{"compound": "clean Cu(111) surface versus an a-Ta2O5 surface with 4.7 OH groups per nm²", "system": "initial uptake of HfCl4 after the inhibitor pyridine (100 Pa; a layer with a one-molecule gap in each cell wherever it stays), precursor at 10 Pa", "method": "transition-state theory on rev-vdW-DF2//r²SCAN+rVV10 (no better than guessing on published processes)", "remark": "this method missed its lab check on sticking probabilities; first steps on ideal surfaces, not a film's selectivity; one patch of a glass that a learned potential made; the limits are for a further step that takes 1 s or no time; the slab has a lower form; this approach missed its lab check on selectivity; uptake on Cu(111) is rough; uptake on Ta2O5 may be too high", "lower limit of log10 of the uptake rate on Cu(111) over that on Ta2O5 (150 °C)": -8.8, "lower limit of log10 of the uptake rate on Cu(111) over that on Ta2O5 (250 °C)": -10.2, "lower limit of log10 of the uptake rate on Cu(111) over that on Ta2O5 (350 °C)": -11.1, "upper limit of log10 of the uptake rate on Cu(111) over that on Ta2O5 (150 °C)": 0.0, "upper limit of log10 of the uptake rate on Cu(111) over that on Ta2O5 (250 °C)": 0.0, "upper limit of log10 of the uptake rate on Cu(111) over that on Ta2O5 (350 °C)": -0.1}